formula; symmetry; system; theory; remark; DOS within ~0.4 eV of EF [states/eV per atom]
ordered Sn1.5Ge2.5C; No. 44; antimony at the germanium position (next to 2 Ge and 2 Sn), substituted fraction x = 1/25; DFT (PBEsol); -; 0.224
Sc8FeCu2; No. 12; neutral iron on the copper site, 33-atom host supercell; vdW-DF2; -; 0.968
GaSe (gallium selenide); No. 225; -; HISS; doubtful; 0.331
Ba2Au5Ge3; No. 115; -; DFT (PBEsol); -; 0.354